Simulation summary

With r²SCAN, we obtain for a Si_Hf-Si_Hf pair in ordered Hf0.5Zr0.5O2 (space group Pc) (polar orthorhombic phase, Hf and Zr in alternate (001) planes, charge 0, C1 symmetry) a mean distance from Si to 3 O neighbours (for the defect's Si with the shorter distance to its nearest O, 96-site cell, one k-point) of 1.724 Å, a mean distance from Si to 3 O neighbours (for the defect's Si with the longer distance to its nearest O, 96-site cell, one k-point) of 1.735 Å and a net spin moment of 0 μB.